* FeMn2 (C2/m): SOGGA density of states within about 0.2 eV of the Fermi level 1.137 states/eV per atom
* IrSrGe3 (I4mm), (100) face, 6.7-Å-thick slab: hybrid DFT (HSE06) density of states within about 0.2 eV of the Fermi level 0.448 states/eV per atom
* CaAuInGa (Cmc21), (110) surface, 4.2 Å film: DFT-LDA (remark: doubtful) density of states within about 0.2 eV of the Fermi level 0.822 states/eV per atom
* ordered Ba0.75Ca0.25 (P4/mmm), (110) face, 16.9-Å-thick slab: DFT (PBEsol) density of states within about 0.2 eV of the Fermi level 1.520 states/eV per atom
* ordered IrIn0.5Ga0.5 (P4/mmm), (110) face, 10.5-Å-thick slab: DFT (r2SCAN) density of states within about 0.2 eV of the Fermi level 0.511 states/eV per atom
* NiFe4Mn2 (R-3m): DFT (r2SCAN) density of states within about 0.2 eV of the Fermi level 1.442 states/eV per atom
* Pt4AuCu (P4/mmm), (110) surface, 9.8 Å film: vdW-DF3-opt2 density of states within about 0.2 eV of the Fermi level 1.256 states/eV per atom
* Al2Zn3Cu4 (P-3m1): DFT-LDA density of states within about 0.2 eV of the Fermi level 0.170 states/eV per atom
* Ni4GdAs2 (P4_2/mnm), (100) face, 7.2-Å-thick slab: PBEsol+SOC density of states within about 0.2 eV of the Fermi level 1.102 states/eV per atom, largest spin moment on one atom 6.741 μB, largest orbital moment on one atom, in size 0.088 μB
* Ti3Nb2C5 (C2/m), (100) face, 8.9-Å-thick slab: v2-sregTM density of states within about 0.2 eV of the Fermi level 0.344 states/eV per atom
* Pb2Pd (I4/mcm), (100) face, 17.2-Å-thick slab: HISS density of states within about 0.2 eV of the Fermi level 0.427 states/eV per atom
* WTaS4 (Pmmn), freestanding sheet, 3 monolayers: DFT (PBEsol) density of states within about 0.2 eV of the Fermi level 0.410 states/eV per atom
* LaNi2Al5 (Immm), (010) surface, 17.5 Å film: DFT (PBEsol) density of states within about 0.2 eV of the Fermi level 0.417 states/eV per atom
* CuIr, (110)-oriented film, ~8 Å thick ({110} of the parent tetragonal lattice), outermost Cu replaced by Ni: DFT (r2SCAN) density of states within about 0.2 eV of the Fermi level 0.946 states/eV per atom, spin polarisation near the Fermi level -14.18 %, largest spin moment on one atom 0.793 μB
* TaSi2C3 (I-4m2), (100) face, 4.8-Å-thick slab: DFT (PBEsol) density of states within about 0.2 eV of the Fermi level 0.416 states/eV per atom
* CrNi4 (I4/m), (001) surface, 5.2 Å film: DFT-LDA density of states within about 0.2 eV of the Fermi level 1.586 states/eV per atom, spin polarisation near the Fermi level 33.01 %, largest spin moment on one atom 2.343 μB